DFT results

When WZr3SeTe7 (Pm) is calculated with optB88-vdW, the density of electronic states g(E) within roughly 0.4 eV on either side of the Fermi level is 0.548 states/eV per atom.
When NaKH2S2 (Pccm) (lattice parameters set to NaAgH2S2 values) is calculated with PBE, the average electron effective mass is 0.45 m_0.